{"formula": "gallium(III) arsenide (GaAs)", "case": "Nb(Ga)", "xc": "HSE", "maximum stable charge state [e]": 1, "lowest charge state that is stable [e]": 0.00}
{"formula": "CuAu-ordered GaAlAs2", "case": "Cu(i), chemically ordered alloy", "xc": "DD-RSH-CAM", "remark": "a lower state may be missing; this method missed its lab check", "maximum stable charge state [e]": 1, "lowest charge state that is stable [e]": 0.00}
{"formula": "indium gallium zinc oxide (ZnInGaO4)", "sg": "R3m, #160", "case": "Er(Zn)", "xc": "DD-RSH-CAM", "remark": "a further charge may be stable; this method missed its lab check", "maximum stable charge state [e]": 1, "lowest charge state that is stable [e]": 0.00}
{"formula": "arsenic(III) selenide (As2Se3)", "sg": "C2/m, #12", "case": "Zr(As), 4i Wyckoff site, 6 Se neighbours, mean distance 2.68 Å", "xc": "DD-RSH-CAM", "remark": "this method missed its lab check", "maximum stable charge state [e]": 1, "lowest charge state that is stable [e]": -1}
{"formula": "alpha-quartz germanium oxide", "sg": "P3121, #152", "case": "Mo(i)", "xc": "r2SCAN with HSE06 band edges", "remark": "a lower state may be missing; the carriers may be the host's own; a charge may not be stable", "maximum stable charge state [e]": 6}
{"formula": "YAG (Y3Al5O12)", "sg": "Ia-3d", "case": "P on O's site", "xc": "r2SCAN with HSE06 band edges", "remark": "a further charge may be stable; this method missed its lab check", "maximum stable charge state [e]": 5, "lowest charge state that is stable [e]": -1}
{"formula": "3C-silicon carbide", "sg": "F-43m, #216", "case": "Ti(i)", "xc": "DD-RSH-CAM", "remark": "a lower state may be missing; this method missed its lab check", "maximum stable charge state [e]": 4, "lowest charge state that is stable [e]": 0.00}
{"formula": "GeSi3", "sg": "P-4m2, #115", "case": "As(Ge), chemically ordered alloy", "xc": "HSE", "remark": "a further charge may be stable; this method missed its lab check", "maximum stable charge state [e]": 1, "lowest charge state that is stable [e]": 0.00}